First-principles data

Formula; Space group; Method; Remark; Alloy formation enthalpy from the I-42d parent compounds AgGaS2 and AgGaO2 [meV/atom]
AgGaSO; I212121; revTPSS; doubtful: it includes the strain energy of another functional's geometry; 13.02